Within r2SCAN+rVV10, CH₅PO₃N₂ (space group P1̄, no. 2) is found to have a calculated Eg (direct) of 4.68 eV.

Within HSE06, Na2HfTe3O12 (space group R-3m) is found to have a calculated Eg (direct) of 3.86 eV, a calculated band gap with SOC of 3.48 eV and a calculated spin-orbit-corrected direct band-gap energy of 3.87 eV.

Within r2SCAN+rVV10, PaGaTlCl₆ (space group P3̄1c, no. 163) is found to have a calculated Eg (direct) of 1.30 eV and a calculated band gap with SOC of 1.01 eV.

Within HSE06, C9H17B9FeO2 (space group P-1) is found to have a calculated Eg (direct) of 3.92 eV and a calculated band gap with SOC of 3.89 eV.